[LDA on r2SCAN+rVV10 geometries] a free-standing (001) film of 6 cation layers cut from monoclinic (P21/c) ZrO2, 2×1 cell, bare, doped with 2 In for Zr and 1 O vacancy per 54 Å² cell, dopants in the outermost cation layer (remark: the same calculation in r2SCAN+rVV10 missed its lab check; the doped film is only metastable with the dopants in the middle): E_seg of In from mid-film, negative = favorable = -0.796 eV per In
[r2SCAN on r2SCAN+rVV10 geometries] free-standing α-Al2O3(0001) thin film (corundum, R-3c, 7 cation layers), Miller-indexed on a 4.8 × 4.8 × 13.0 Å cell, 2×2 surface supercell, no adsorbates, 1 In replacing Al per 78 Å² cell in the outermost cation layer (remark: the same calculation in r2SCAN+rVV10 missed its lab check): E_seg of In from mid-film, negative = favorable = -0.703 eV per In